Simulation summary

* tetragonal AuIn₄Ir (space group P4/mmm, tetragonal), Mössbauer hyperfine parameters of 193Ir: r2SCAN meta-GGA chemical isomer shift of Ir relative to iridium metal -0.05 mm/s